When Y on a lattice site (YSi) in diamond cubic Si (defect charge of -1) is calculated with r²SCAN (remark: such values missed their lab check; one k-point can split like atoms by about 0.3 eV; the frozen core may make Si's shifts 10 to 20% too large), the initial-state chemical shift of the silicon 2p binding energy for one atom 1.4 Å from the centre of the defect, referenced to the perfect lattice is -0.31 eV, the initial-state chemical shift of the silicon 2p binding energy for one atom 2.4 Å from the centre of the defect, referenced to the perfect lattice is -0.10 eV, the Si 2p core-electron binding energy shift ΔCEBE referenced to defect-free bulk (initial-state model, mean of 2 atoms at a distance of 2.5 Å from the defect centre) is -0.13 eV, the initial-state Si 2p BE shift vs. pristine bulk (one atom at 3.8 Å from the defect center, lower-valued of 2 distinct environments there) is -1.02 eV, the Si 2p BE(defective) − BE(pristine), initial state only, 2-atom mean for the higher-valued of 2 kinds of site at 3.8 Å from the defect centre is -0.10 eV and the initial-state ΔE$_B$(Si 2p) w.r.t. perfect crystal (avg. of 2 atoms at r = 3.9 Å from defect center, lower-valued of 2 site types at this r) is -1.05 eV.